First-principles data

Within PBE, TaOSe [No. 65] is found to have an a-axis lattice constant of 6.760 Å, a b-axis lattice constant of 9.132 Å, a c of 3.264 Å, a ρ_calc of 9.094 g/cm^3 and a mean NN distance of 2.239 Å.
GaAlO₃ [No. 146] was studied in PBE, where its a-axis lattice constant equals 4.995 Å, its c equals 13.64 Å, its ρ_calc equals 4.889 g/cm^3 and its mean NN distance equals 1.898 Å.
Within PBE+D3(BJ), ScNbPS2 [R3m] (-1.5% biaxial strain in the (0001) plane) is found to have an a-axis lattice constant of 3.451 Å, a c of 26.45 Å, a ρ_calc of 4.254 g/cm^3, a mean NN distance of 2.474 Å, a minimum first-shell distance around P of 2.513 Å and a longest P bond length in the first coordination shell of 2.643 Å.
Within PBEsol, Ti₂SiGe [No. 12] is found to have an a-axis lattice constant of 4.365 Å, a b-axis lattice constant of 3.639 Å, a c of 7.523 Å, a ρ_calc of 5.478 g/cm^3, a mean NN distance of 2.593 Å and a lattice angle β of the conventional cell of 94.83 °.
Within PBE, beta-Ga2O3 [C2/m] (+1% uniaxial strain along [010]) is found to have an a-axis lattice constant of 12.40 Å, a b-axis lattice constant of 3.118 Å, a c of 5.886 Å, a ρ_calc of 5.632 g/cm^3, a mean NN distance of 1.891 Å and a minimum first-shell distance around Ga of 1.860 Å. Measurements on Ga2O3 (C2/m) find a = 4.982, c = 13.433 Å (298 K, on the paper's own axes). Measurements on unstrained Ga2O3 (beta, C2/m) find a density of 5.88 g/cm³.
Zn₄ZrP₂As₂ [No. 123] was studied in PBEsol, where its a-axis lattice constant equals 3.901 Å, its c equals 11.38 Å, its ρ_calc equals 5.415 g/cm^3 and its mean NN distance equals 2.456 Å.
Within PBEsol, Fe₂MnPt₃Ni₂ [No. 65] is found to have an a-axis lattice constant of 7.285 Å, a b-axis lattice constant of 7.487 Å, a c of 3.764 Å, a ρ_calc of 14.06 g/cm^3 and a mean NN distance of 2.588 Å.
Within r2SCAN, Mo₂Ru₃ [No. 164] (P = 2.5 GPa) is found to have an a-axis lattice constant of 2.723 Å, a c of 22.40 Å, a ρ_calc of 11.43 g/cm^3, a mean NN distance of 2.666 Å, a minimum first-shell distance around Mo of 2.691 Å and a longest Mo bond length in the first coordination shell of 2.935 Å.
half-Heusler MgNiBi [No. 216] (P = 1 GPa) was studied in PBE, where its a-axis lattice constant equals 6.246 Å, its ρ_calc equals 7.960 g/cm^3, its mean NN distance equals 2.704 Å, its minimum first-shell distance around Bi equals 2.704 Å, its longest Bi bond length in the first coordination shell equals 2.704 Å and its ΔV/V equals -1.463 %. In experiments on MgNiBi (MgAgAs type, F-43m) at ambient pressure, a = 6.162 Å.
SnGeS₂Se₂ [No. 6] (+2.4% axial strain in the [001] direction) was studied in PBE+D3(BJ), where its a-axis lattice constant equals 5.809 Å, its b-axis lattice constant equals 3.616 Å, its c equals 6.460 Å, its ρ_calc equals 5.059 g/cm^3, its mean NN distance equals 2.540 Å and its minimum first-shell distance around Se equals 2.563 Å.
Within PBE, a two-dimensional (2D) nanosheet of In₄Te₂SeS is found to have an a-axis lattice constant of 4.183 Å, a b-axis lattice constant of 7.236 Å, a mean NN distance of 2.726 Å, a geometric thickness (center to center of the outermost atoms) of 5.513 Å, a minimum first-shell distance around Se of 2.713 Å and a longest Se bond length in the first coordination shell of 2.724 Å.
Within PBEsol, HfSiO₄ [No. 65] (remark: doubtful) is found to have an a-axis lattice constant of 6.364 Å and an average distance from the Hf site to its 6 nearest neighbors of 2.060 Å.
SnZnO₂ [No. 6] (P = 6 GPa) was studied in PBE+D3(BJ), where its a-axis lattice constant equals 4.634 Å, its b-axis lattice constant equals 3.245 Å, its c equals 10.89 Å, its ρ_calc equals 6.600 g/cm^3, its mean NN distance equals 2.055 Å and its minimum first-shell distance around Zn equals 1.995 Å.
Mg₃SbBi [No. 156] (under biaxial strain of -0.8% in the (0001) plane) was studied in PBEsol, where its a-axis lattice constant equals 4.566 Å, its c equals 7.293 Å, its ρ_calc equals 5.089 g/cm^3, its mean NN distance equals 2.898 Å, its minimum first-shell distance around Bi equals 2.871 Å and its longest Bi bond length in the first coordination shell equals 3.106 Å.
PbSiC₂ [No. 160] (under biaxial strain of -1% in the (0001) plane) was studied in PBE, where its a-axis lattice constant equals 3.384 Å, its c equals 17.09 Å, its ρ_calc equals 7.617 g/cm^3, its mean NN distance equals 1.975 Å, its minimum first-shell distance around Si equals 1.841 Å and its longest Si bond length in the first coordination shell equals 2.029 Å.
Within PBE, Si₈C₇Ge [No. 6] (under biaxial strain of +1% in the (001) plane) is found to have an a-axis lattice constant of 5.630 Å, a b-axis lattice constant of 3.185 Å, a c of 10.57 Å, a ρ_calc of 3.343 g/cm^3, a mean NN distance of 1.934 Å and a minimum first-shell distance around Ge of 2.221 Å.
Within PBE, FeCoB₂ [No. 31] is found to have an a-axis lattice constant of 2.991 Å, a b-axis lattice constant of 5.317 Å, a c of 3.959 Å, a ρ_calc of 7.196 g/cm^3, a mean NN distance of 1.960 Å and a minimum first-shell distance around B of 1.810 Å.
MnFe₂Co₄Ni₅ [No. 47] was studied in PBEsol, where its a-axis lattice constant equals 3.494 Å, its b-axis lattice constant equals 3.496 Å, its c equals 10.38 Å, its ρ_calc equals 9.117 g/cm^3 and its mean NN distance equals 2.450 Å.
BeZnSe₂ [No. 156] was studied in PBE, where its a-axis lattice constant equals 3.849 Å, its c equals 6.374 Å, its ρ_calc equals 4.718 g/cm^3, its mean NN distance equals 2.309 Å, its minimum first-shell distance around Se equals 2.240 Å and its longest Se bond length in the first coordination shell equals 2.466 Å.
Ga₃Al₃N₄Sb₂ [No. 156] (P = 2 GPa) was studied in rev-vdW-DF2, where its a-axis lattice constant equals 3.123 Å, its c equals 21.67 Å, its ρ_calc equals 5.351 g/cm^3, its mean NN distance equals 2.146 Å, its minimum first-shell distance around Sb equals 2.747 Å and its longest Sb bond length in the first coordination shell equals 3.320 Å.
GaAlN₂ [No. 8] (under biaxial strain of +1.2% in the (001) plane) was studied in PBE, where its a-axis lattice constant equals 11.79 Å, its b-axis lattice constant equals 3.211 Å, its c equals 7.467 Å, its ρ_calc equals 4.554 g/cm^3, its mean NN distance equals 1.930 Å and its minimum first-shell distance around N equals 1.906 Å.
Within r2SCAN, Ga6AlSb7 [Imm2] (at 1.5 GPa) is found to have an a-axis lattice constant of 4.310 Å, a b-axis lattice constant of 30.14 Å, a c of 6.080 Å, a ρ_calc of 5.456 g/cm^3, a mean NN distance of 2.634 Å and a minimum first-shell distance around Al of 2.644 Å.
Within PBE, CuGaSTe [I212121] (-0.8% biaxial strain in the (010) plane) is found to have an a-axis lattice constant of 5.663 Å, a b-axis lattice constant of 5.818 Å, a c of 11.34 Å, a ρ_calc of 5.210 g/cm^3, a mean NN distance of 2.415 Å and a minimum first-shell distance around Te of 2.591 Å.
FeZnSSe [No. 8] (under biaxial strain of +2.4% in the (001) plane) was studied in PBE, where its a-axis lattice constant equals 6.871 Å, its b-axis lattice constant equals 4.020 Å, its c equals 6.654 Å, its ρ_calc equals 4.446 g/cm^3, its mean NN distance equals 2.380 Å and its minimum first-shell distance around S equals 2.342 Å.